Calculated properties

Crystal, Symmetry, Case, Theory, Lowest zone-center optical phonon frequency (negative if imaginary) [cm-1]
tetragonal YAg5As, P4/mmm, -, PBEsol, 32.01
hexagonal BaTiAs2, P63/mmc, "ε_biax = +3.6% in the (0001) plane, all other strains zero", PBEsol, 60.59